Q: What does HSE06 give for Ag2CuAsS4 (I-42m)?
A: The energy of the cheapest swap of two unlike atoms is -0.01 eV.

Task: estimate the r2SCAN result for beta-CoSn₃.
Answer: energy of the cheapest swap of two unlike atoms 2.13 eV